{"formula": "Pnma Li3PO4(100) on P63/mmc LiNbO2(0001)", "xc": "r2SCAN+rVV10", "work of separation [J/m²]": 1.26, "shortest distance across [Å]": 1.80, "interface dipole [eV]": 1.20}
{"formula": "Co (0001) deposited on olivine-type BeAl₂O₄ (100)", "xc": "r2SCAN+rVV10", "spacing [Å]": 1.94}
{"formula": "crystalline WAlC₂ in contact with HfO₂, interfacial oxygen 4.5 nm⁻²", "xc": "DFT-r2SCAN", "remark": "a learned potential made the glass; this method failed its lab check", "effective work function [eV]": 4.006}
{"formula": "GaN (0001̄) contacted by LaB₆", "xc": "DFT-r2SCAN", "interface energy [J/m²]": 2.24}
{"formula": "Si (001) contacted by NbO", "xc": "DFT-r2SCAN", "interface energy [J/m²]": -0.05}
{"formula": "β-W (100) contact on ferroelectric orthorhombic HfO₂ (100)", "xc": "r2SCAN+rVV10 with HSE06 band edges", "remark": "this method failed a lab check: a barrier's change between two metals on one substrate", "electron barrier [eV]": 1.33, "hole barrier [eV]": 4.71}
{"formula": "CaMnO₃ (010) on top of ZnSnF₆ (011̄2)", "xc": "r2SCAN+rVV10", "work of separation [J/m²]": 0.87, "shortest distance across [Å]": 1.87, "interface dipole [eV]": -1.74}
{"formula": "monolayer GaSe on As(01-12)", "xc": "r2SCAN+rVV10", "unrelaxed work of separation [J/m²]": 0.284, "spacing [Å]": 3.415, "work function of the contact [eV]": 4.478, "change of vacuum level on adding the sheet [eV]": -0.085}
{"formula": "P-4m2 InGaP2(112) [zincblende (110)] on P-4m2 AlInAs2(112) [zincblende (110)], fit 2", "xc": "r2SCAN+rVV10 with HSE06 band edges", "remark": "not checked against measurements", "valence offset (film less substrate) [eV]": -0.22, "conduction offset (film less substrate) [eV]": 0.16}
{"formula": "largely disordered Zr₃Ru in contact with HfO₂, interfacial oxygen 7 nm⁻²", "xc": "DFT-r2SCAN", "remark": "a learned potential made the glass", "work function of the parted electrode [eV]": 3.731}
{"formula": "GaSb/CdSe on GaSb(110)", "xc": "HSE06 + spin-orbit coupling", "hole barrier from the first layer into the second [eV]": 1.474, "calculated first layer's gap [eV]": 0.593, "calculated second layer's gap [eV]": 1.389}
{"formula": "Ga substituting for Al or In at the In₀.₅Al₀.₅As/InP(001) interface", "case": "1.43×10¹⁴ atoms/cm²", "xc": "DFT-r2SCAN", "energy relative to the main interface site (in place of In, in the interior of InP) [eV]": 0.03, "energy relative to the main interface site (in place of In, in the seventh atomic layer of InP) [eV]": 0.02, "energy relative to the main interface site (in place of In, in the third atomic layer of InP) [eV]": 0.00, "energy relative to the main interface site (in place of In, in the first atomic layer of InP) [eV]": 0.01, "energy relative to the main interface site (in place of Al, in the second atomic layer of In0.5Al0.5As) [eV]": 0.07, "energy relative to the main interface site (in place of Al, in the interior of In0.5Al0.5As) [eV]": 0.07}